hexagonal La2O3(0001) hydroxylated to 10.0 OH groups per nm², band of the Hf-O stretch of OH bonded to Hf and two La (mixed with the skeletal bend at La bonded to eight O; one mode per cell) at the reacting site after the step O-HfCl3* + H2O → O-HfCl2(OH)* + HCl (earlier: HfCl4 binds at O-H and loses Cl as HCl), A_cell = 1.2 nm² by r²SCAN+rVV10 (remark: one of several forms of this termination; the product may have lower forms) → ⟨d⟩ of the stretching bonds 2.098 Å, Cartesian interatomic force constant along the bond 7.4 eV/Å²
gaseous ZrPh(OMe)3, name: trimethoxo(phenyl)zirconium by ωB97M-V without VV10//ωB97X-D3(BJ) → μ 2.25 D
interstitial Ag atom in porous organosilicate glass (SiCOH) with two methyls per three Si atoms, net charge +1, mean of the cells by HSE06 on r²SCAN geometries (remark: not checked against measurements; the glass is a bond-switching model; a lower path may be missing) → ΔE‡ for 10 Å migration from the lowest-energy site 0.54 eV
NiSi (Pnma, No. 62), random distribution of Sb on the Si sublattice, 6% of Si sites, equivalent to 3.1 per 100 total lattice sites by PBEsol → theoretical density 6.34 g/cc, volume change relative to the perfect crystal with the same number of lattice sites (uncertainty at least 0.5 percentage points) 2.5 %
diamond cubic Si (Fd-3m), Te on Si's site next to interstitial C, net spin 1 μB at charge +1 and 0 μB at charge 0 by r2SCAN (remark: this method missed its lab check) → transition level ε(+1/0) measured from the VBM 0.36 eV, transition level ε(+1/0) measured down from the CBM 0.42 eV
single Al adatom on bare rutile TiO2(110) by transition-state theory on rev-vdW-DF2 with r²SCAN+rVV10's prefactor (remark: the same calculation in r2SCAN+rVV10 missed its lab check on barriers; the adatom is metastable, as it's lower once it enters or rearranges the surface; depends on the slab's thickness) → Γ_hop per path in the easiest direction at 25 °C 5.3e+06 s⁻¹, Γ_hop per path in the easiest direction at 100 °C 1.5e+08 s⁻¹, Γ_hop per path in the easiest direction at 250 °C 7e+09 s⁻¹, Γ_hop per path in the easiest direction at 400 °C 6e+10 s⁻¹
hydroxylated α-Al2O3(0001), with 15.3 bridging OH per nm², Mg atom (bonded to 3 O of the surface) of the adsorbed product of the step O-H* + O-Mg(C5H5)* → (O)2Mg* + CpH (earlier: MgCp2 binds at O-H and loses Cp as CpH), coverage 0.73 per nm² by PBEsol ΔSCF on r²SCAN+rVV10 geometries (remark: its lab check passed, but had no case like this; its calibration, in a metal, may not carry over; the product may have lower forms) → Mg 2p3/2 binding energy (referenced to the vacuum level of the adsorbate-free surface, calibrated to one measured line) 53.84 eV
a shorted capacitor of polar (Pca21) Hf0.5Zr0.5O2 (111) between Ru(0001) electrodes, 6 cation planes thick, ordered alloy, hcp Ru strained to fit the film, abrupt single-domain model, polarization counted from cubic fluorite, with Mg in place of all the outermost cations and 1 O removed for each outermost cation at its top interface, polarized toward the top interface by r²SCAN+rVV10 (remark: not checked against measurements) → Φn(top interface) − Φn(stoichiometric top interface) 0.23 eV
the gas-phase abstraction Rh(MeCp)(chd) + O → Rh(cyclo[CH2CHCHCHCHCH])(MeCp) + OH, chd: 1,3-cyclohexadiene by PW6B95-D3(BJ)//ωB97X-D3(BJ) (remark: the same calculation in ωB97M-V missed its lab check on activation energies; the saddle lies below the separated products) → enthalpic barrier at 298 K from infinitely separated reactants along the triplet reaction path -154.2 kJ/mol
amorphous InGaO_x (In/Ga = 1/1), O atom (bonded to 2 In and 1 Ga; 2.82 Å from the defect) at an O vacancy holding one H (charge -1; as H on metal; the missing O was bonded to 3 In and 1 Ga; nearest metals Ga at 1.7 Å, In at 2.0 Å, In at 2.4 Å, In at 2.7 Å and In at 2.9 Å) by LAK on r²SCAN geometries (remark: such values missed their lab check; a learned potential made the glass; the structure isn't a minimum in HSE06; it may ionize in a larger cell; metals trap two of the electrons, and in HSE06 such forms are almost never as stable as charge +1) → C_Q(¹⁷O) 4.62 MHz
amorphous HfO2 film on amorphous InGa3Zn2O8, O atom (bonded to 1 H at 0.96 Å, 1 Zn at 1.99 Å, 1 In at 2.17 Å and 1 Hf at 2.36 Å; bonded to the added H; 0.1 Å into the amorphous InGa3Zn2O8 from the interface) at a Ga vacancy with added 2 H (charge +2; spin moment 1 μB; 2.3 Å into the amorphous InGa3Zn2O8 from the interface) in a stack by PBEsol ΔSCF on HSE06 geometries (remark: atoms' shifts narrowly missed their lab check; one small model of the interface; includes a wider rearrangement of the stack; an unsure alignment; atoms move off their sites; the passivant doesn't stay bonded at the defect) → contribution of initial-state effects to the oxygen 1s XPS shift compared with the same atom without the defect 1.46 eV, screening part of the defect-induced O 1s core-level shift (same atom, with vs. without the defect) 0.72 eV
bilayer model 2 of a-SiO2 on top of a-InGaZnO4, O atom (bonded to 1 H at 0.97 Å, 1 Si at 1.69 Å and 1 In at 2.25 Å; bonded to the added H; 0.8 Å into the amorphous SiO2 from the interface) at N on O's site with added H (charge +5; spin moment 1 μB; 0.9 Å into the amorphous InGaZnO4 from the interface) in a stack by PBEsol ΔSCF on HSE06 geometries (remark: atoms' shifts narrowly missed their lab check; one small model of the interface; includes a wider rearrangement of the stack; an unsure alignment; atoms move off their sites) → contribution of initial-state effects to the oxygen 1s XPS shift compared with the same atom without the defect 2.20 eV, screening part of the defect-induced O 1s core-level shift (same atom, with vs. without the defect) 0.86 eV
a single Hf adatom on Mg(0001) by transition-state theory on PBEsol with r²SCAN+rVV10's prefactor (remark: the same calculation in r2SCAN+rVV10 missed its lab check on barriers; a lower site may have been missed; the adatom is partly embedded, or the surface buckles under it) → Γ_hop per path in the easiest direction at 25 °C 8.4e+09 s⁻¹, Γ_hop per path in the easiest direction at 100 °C 2.2e+10 s⁻¹
the reaction Ru(dmbd)(CO)3* → Ru(CH3C(CH)C(CH2)CH3)(CO)3* + H* on Ru(10-15) precovered with 1.2 dmbd per nm², 1.69 nm² cell, dmbd: 2,3-dimethylbutadiene by r²SCAN+rVV10//rev-vdW-DF2 (remark: the same calculation in rev-vdW-DF2 missed its lab check on clean surfaces' barriers; the clean surface was searched harder than the layer; it binds differently on the clean surface) → transition-state destabilisation relative to the clean surface, both energies referenced to the gas (positive = less stable) 0.65 eV
second transition state in the aqueous cleavage of the In-O bond of In(OH)2(H2O)-OZn(OH)(H2O)2 (a cluster model of an oxide of In, Ga, Zn or Sn, such as IGZO or ITO) by HF with H3O⁺, 3 further explicit waters, etchant at 1 mol/L, its parts already together, a path on which the metal first binds the new group; at this point: In-O breaks and H transfer by B3LYP-D4/C-PCM → In–O distance to the leaving group 2.543 Å, imaginary frequency magnitude 980 1/cm
zinc-blende GaAs (F-43m), Os on Ga's site, in its lowest form at each charge by r2SCAN (remark: the spin is unsure; one charge would lose its carrier to a band) → transition level ε(0/-1) measured from the VBM 1.04 eV, pressure coefficient of ε(0/-1) − EV 8 meV/GPa, pressure coefficient of the (0/-1) transition level relative to the conduction band, as depth below the CBM 102 meV/GPa